First-principles data

When the gas-phase reaction Ga(OMe)3 → GaH(OMe)2 + HCHO is calculated with transition-state theory on r2SCAN-D4//PBE0-D3(BJ) (remark: not checked against measurements), the log10 of the HPL rate constant k∞ in s⁻¹ at 200 °C is -4.3, the log10 of the HPL rate constant k∞ in s⁻¹ at 300 °C is -1.2 and the log10 of the HPL rate constant k∞ in s⁻¹ at 400 °C is 1.0.
When the gas-phase reaction B(NEtMe)3 → BH(NEtMe)2 + MeN=CHMe is calculated with transition-state theory on ωB97M(2)//PBE0-D3(BJ) (remark: not checked against measurements), the log10 of the HPL rate constant k∞ in s⁻¹ at 200 °C is -18.1, the log10 of the HPL rate constant k∞ in s⁻¹ at 300 °C is -12.5 and the log10 of the HPL rate constant k∞ in s⁻¹ at 400 °C is -8.5.